{"compound": "monoclinic MgCd5Te6", "space_group": "C2/m, No. 12", "method": "PET-MAD-S 1.6 (machine-learned potential)", "formation energy [eV per atom]": -0.51}
{"compound": "orthorhombic Fe2SrO3", "space_group": "Cmmm, No. 65", "method": "DFT (PBEsol)", "magnetic moment [μB per atom]": 0.95}
{"compound": "trigonal Te2MoO9", "space_group": "P-3m1, No. 164", "method": "MACE-MPA-0 (machine-learned potential)", "lowest optical phonon at the zone centre (negative if imaginary) [cm⁻¹]": -139.8}
{"compound": "orthorhombic GaRu", "space_group": "Pnma, No. 62", "method": "DFT (PBE)", "density of states within about 0.2 eV of the Fermi level [states/eV per atom]": 1.157}